Computed values

SrMg4SO4 (C2/m) by DFT (PBEsol) → Debye temperature from elastic constants 429.3 K